- monoclinic Pb1 Se1 Sn1 Te1 (space group P2$_{1}$/m, #11): r2SCAN d$_{min}$(Pb–first shell) 3.134 Å, d$_{max}$ from Pb to its first coordination shell 3.220 Å
- ZrNbRe2 (space group P4/mmm), +1.12% shear strain between [100] and [001]: PBEsol+SOC D(E) averaged from about 0.2 eV below to about 0.2 eV above E$_{F}$ 0.604 states/eV per atom, mean Fermi velocity ⟨v$_{F}$⟩ 5.158 10⁵ m/s
- rhombohedral sodium aluminum lead oxide (NaAlPb$_{2}$O$_{6}$) (space group R3, #146), lattice fixed to that of NaFePb$_{2}$O$_{6}$: MACE-MPA-0 (machine-learned potential) (remark: without LO-TO splitting) ω$_{max}$(Γ) 566 1/cm
- zinc-blende gallium nitride, biaxial ε$_{∥}$ = +1.2%, (110) plane: PET-OMAD-S (machine-learned potential) strain-induced change in total energy 3.874 meV/atom, mean biaxial stress (tension positive) 4.464 GPa
- cubic Ge3 Si5 (space group P$\bar{4}$3m, #215): HSE06 (remark: doubtful: it includes the strain energy of another functional's geometry) mixing energy relative to Ge and Si in the Fd$\bar{3}$m structure 14.91 meV/atom
- monoclinic cadmium tin zinc oxide (CdSn$_{2}$ZnO$_{4}$) (space group Pm, #6): rSCAN (remark: doubtful: it includes the strain energy of another functional's geometry) enthalpy of formation -1.33 eV/atom
- Rb2In2PbSn (space group P4mm): OFR2 cell volume per atom 35.7 A^3/atom
- tetragonal calcium lead tin telluride (CaPb$_{2}$SnTe$_{4}$) (space group P4/mmm, #123), biaxial ε$_{∥}$ = +1.2%, (001) plane: LDA strain-induced change in total energy 3.742 meV/atom, mean biaxial stress (tension positive) 1.534 GPa